First-principles data

1. Heusler LuCu2In (Fm-3m): RPBE + Boltzmann transport with electron-phonon scattering (remark: the same calculation in r2SCAN missed its lab check on Hall coefficients for a constant mean free path; may not be converged; the functionals disagree on the Hall coefficient's sign) ordinary low-field Hall coefficient R_H at 295 K (negative for electrons) -0.183 ×10⁻¹⁰ m³/C, Hall mobility limited by electron-phonon scattering at T = 295 K 1.2 cm2/V·s
2. F loss from adsorbed Mo(NH3)F to give Mo(NH3)* and F* on β-Mo2N(001) with Mo/N termination: harmonic transition-state theory on rev-vdW-DF2 (remark: this method missed its lab check on barriers; a lower minimum than the products' lies just after the saddle) log₁₀(k_−1/s⁻¹), reverse step, per site with θ = 1 for each reacting adsorbate, T = 300 °C 8.9
3. hydroxyl-covered monoclinic HfO2(-111) with OH densities of 2.3 nm⁻² (terminal) and 2.3 nm⁻² (bridging), C atom (bonded to 3 H and O; one of 3 alike) of intact adsorbed SiPh(OMe)3, coverage 0.76 per nm²: HSE06 ΔSCF on r²SCAN+rVV10 geometries (remark: not checked against measurements) core-level C 1s binding-energy shift (relative to C bonded to 3 H and O in gaseous SiPh(OMe)3) -0.91 eV
4. α-quartz SiO2 (P3221), Ga on Si's site next to N on O's site, charge -1, spin 1/2, about C1 symmetry, nucleus: Ga with 3 O at 1.81 Å and 1 N at 1.87 Å, part of the defect, 1.87 Å from the atom with the most spin: DFT-HSE06 (remark: the isotropic part lacks core polarization) gallium-69 hyperfine parameter along the principal axis of weakest coupling -119 MHz, intermediate-magnitude principal value of the ⁶⁹Ga hyperfine tensor -130 MHz, ⁶⁹Ga principal hyperfine coupling constant (largest in magnitude) -132 MHz
5. Ru2Si (Pnma), ruthenium on the silicon site: PBEsol + dilute-defect thermodynamics with r²SCAN vibrations (remark: not checked against measurements) log10 c_eq (per lattice site) at 400 °C, stoichiometric composition -7.3, log₁₀ of the thermal-equilibrium defect concentration per lattice site at 400 °C for an 0.2 at.% Ru excess -2.7, log₁₀ of the thermal-equilibrium defect concentration per lattice site at 400 °C for an 0.2 at.% Si excess -12.0
6. the gas-phase oxidative addition Co(CO)2(NO) + CH4 → CoH(CH3)(CO)2(NO): ωB97X-D3(BJ) (remark: spin-contaminated) first reactant's Hirshfeld charge on cobalt 0.10 e
7. diamond cubic Si (Fd-3m), Ge on Si's site next to interstitial N, charge 0, spin 1/2, about Cs symmetry, nucleus: Si with 1 N at 1.76 Å, 2 Si at 2.33 Å and 1 Ge at 2.49 Å, 3.0 Å from the atom with the most spin: r²SCAN on HSE06 geometries atomic spin population (Voronoi partitioning) 0.016 electrons
8. Mg2Cu3Si (P63/mmc): DFT-PBEsol (remark: not checked against measurements) ρ₀λ product along a (constant mean free path approximation) 20.3 ×10⁻¹⁶ Ω m², resistivity–mean free path product for transport along c, constant-λ approximation 9.19 ×10⁻¹⁶ Ω m², product of bulk resistivity and electron mean free path, averaged over current directions, with constant mean free path 14.5 ×10⁻¹⁶ Ω m²
9. amorphous In2O3, O atom (bonded to 4 In; 3.01 Å from the defect) at interstitial H (charge -1; as H on metal; nearest metals In at 1.8 Å, In at 2.0 Å, In at 3.1 Å, In at 3.4 Å and In at 3.4 Å): DFT-r2SCAN (remark: not checked against measurements; a learned potential made the glass; usually not the lowest form at this charge; includes a lasting rearrangement of the glass; without the cell's charged background, about 0.2 eV higher per unit of positive charge; with the core hole its sign may differ) initial-state contribution to the O 1s binding energy shift from the average over O atoms in the defect-free film -0.23 eV, initial-state O 1s core-level shift (CLS) from the same atom's binding energy in the pristine structure -0.02 eV
10. amorphous oxide with a metal composition of In:Ga:Zn = 10:1:1, O atom (neighbours Zn at 1.94 Å (which has 4 O), In at 2.15 Å (4 O), In at 2.21 Å (5 O), In at 2.30 Å (5 O); 2.46 Å from the defect) at an O vacancy holding two H (charge 0; as two H on metals; the missing O was bonded to 3 In; nearest metals In at 1.7 Å, In at 2.3 Å, In at 2.3 Å, In at 3.1 Å and In at 3.6 Å): DFT-r2SCAN (remark: such values missed their lab check; a learned potential made the glass) ¹⁷O quadrupole coupling constant (C_Q) 2.01 MHz, quadrupolar asymmetry parameter η_Q 0.79
11. titanium diboride (P6/mmm), shear displacement of 1/3[2-1-10] across the (01-11) slip plane, between atomic planes 1.35 Å apart: DFT-r2SCAN slip vector magnitude 3.025 angstrom
12. AlH2Br(ads) on Al3Ti(110) with Al termination: r²SCAN+rVV10//rev-vdW-DF2 (remark: the same calculation in rev-vdW-DF2 missed its lab check) adsorption energy E_ads (negative = bound) -2.20 eV, formation energy with Al(s), HBr(g) and H2(g) as reference states -2.30 eV
13. wurtzite ZnO alloyed with Na and Ga at 25% and 25% of the cation sites, respectively, stress-free, one quasi-random Zn24Na12Ga12O48 cell, uniform polarization reversal through the layered hexagonal structure: HSE06 on r²SCAN+rVV10 geometries (remark: not checked against measurements) energy barrier for polarization reversal 79.6 meV per formula unit
14. TiTaN2 (I41/amd), Ni on N's site, an ordered alloy: RPBE on r²SCAN geometries (remark: not checked against measurements) dissolution energy of Ni with bulk Ni and N2 as reference states 3.79 eV
15. near-interface V_O, amorphous HfO2 on 1L MoS2, 5.2 Å into the amorphous HfO2 from interface 1, at a site bonded to 4 Hf, Fermi level at the VBM of monolayer MoS2, against O2 molecules: r²SCAN+rVV10 (remark: one site in one model; a nearby site is lower; a lower state of another sort isn't counted; not converged with the cell's size; a lower structure may be missing; not checked against measurements) E^f (q = +2) 1.39 eV
16. Si(110) with an overlayer of SiO2 (model 2), O atom (bonded to 2 Si at 1.61 to 1.62 Å with an angle of 122°; 3.3 Å from the defect's centre; 0.5 Å into the amorphous SiO2 from the interface) at a Si dangling bond (backed by three Si, a centre of the Pb family) (charge 0; spin moment 1 μB; 2.2 Å into the Si from the interface) in a stack: r²SCAN ΔSCF on HSE06 geometries (remark: atoms' shifts narrowly missed their lab check; one small model of the interface; the mean of any spin-split line) O 1s binding energy shift with respect to the same atom without the defect -0.03 eV
17. amorphous indium gallium oxide (In:Ga = 2:1 in atomic ratio) with interstitial fluorine, at a site where it rests at charge -1 as a fluoride ion, with F bonded to In at 2.12 Å, In at 2.29 Å, In at 2.38 Å, Fermi level at the conduction band minimum, against ½F2: DD-PBE0 (remark: a learned potential made the glass; not checked against measurements; one site in one model) defect formation energy E^f[X^q] for q = -1 -3.14 eV
18. 4H-silicon carbide, oxygen interstitial defect next to a nitrogen interstitial defect, 4H polytype, charge -1, Cs symmetry, local vibrational mode: the 2nd highest of 5: RPBE at r²SCAN's lattice harmonic frequency ω 1048 cm^-1
19. amorphous Al2O3 with 7.2 OH groups/nm², O atom (in C2H4O; bonded to C, and to 2 Al of the surface) of reacted MeCHO (bonded to the surface, from which H2O came loose), coverage 0.90 per nm²: r²SCAN+rVV10 (remark: one small patch, and a learned potential made the glass; the surface is metastable, as it has a lower form; other products may be lower) bonded O–C distance 1.45 angstrom, minimum adsorbate–substrate bond length d(O–Al) 1.89 angstrom, longest O–Al(surf) bond length 2.01 angstrom, vertical offset Δz from the highest non-H atom of the pre-adsorption surface -2.4 angstrom
20. the aqueous cleavage of the Ge-Si bond of GeH3-SiH3 (a cluster model of SiGe) by HF2⁻, 3 further explicit waters, etchant at 1 mol/L, direct path with no adduct: DLPNO-CCSD(T)/CBS//B3LYP-D4 plus ωB97M-V/SMD solvation (remark: this method missed its lab check) Gibbs free energy of the reactant complex relative to the separated reactants at 25 °C 29.2 kJ mol⁻¹, free-energy barrier from the separated reactants for Ge–F bond formation and Ge–Si bond cleavage with hydrogen transfer at 25 °C 175.9 kJ mol⁻¹, ΔG_PC relative to isolated reactants (T = 25 °C) 27.0 kJ mol⁻¹
21. ruthenium metal (P6_3/mmc), O atom adsorption on the (0001) surface, unreconstructed, with the B step (close-packed, with a triangular microfacet), on the vicinal (01-19) surface with terraces 10.5 Å wide on average, between A and B steps in turn, one O per 8.1 Å of step, with O at the step, bonded to 1 Ru of the step's edge: DFT-PBEsol height relative to the unrelaxed step edge 1.50 angstrom, lateral offset from the unrelaxed step edge toward the lower terrace 0.85 angstrom, d_min(O-Ru) 1.70 angstrom
22. an adlayer of dmap on Ni/Si-terminated NiSi(111), 1.54 nm² cell, dmap: 1-dimethylamino-2-propoxide: rev-vdW-DF2 (remark: the surface itself rearranges; a forced packing, past saturation) work function of the adsorbate-covered surface at 5.2 per nm² 2.55 eV, Δq_Bader per adsorbate (mean, negative for electron gain) at 5.2 nm⁻² -0.83 e
23. bare Cu(111), ordered monolayer of the phosphonic acid C12H27O3P (R-PO(OH)2 → RPO3* + H2, R = dodecyl), 5.21 molecules per nm², 2 per cell: optB88-vdW on rev-vdW-DF2 geometries (remark: not checked against measurements; includes a rearrangement of the surface; without spin, though the layer may be magnetic) monolayer formation energy per molecule from the uncoated substrate and the vapor (negative values favorable) -1.80 eV
24. aqueous complex formation ([Zn(H2O)6]^2+ + H2NSO3^- = [Zn(H2NSO3)(H2O)5]^+ + H2O), ligand, in any protonation state: sulfamate: ωB97M-V/SMD//B3LYP-D4 with no outer waters (remark: this method missed its lab check; the method's mean absolute error on like measurements is 8.1 log units) base-10 logarithm of the binding constant K at 25 °C 1.6, standard Gibbs free energy change for the reaction at 25 °C -9.4 kJ mol⁻¹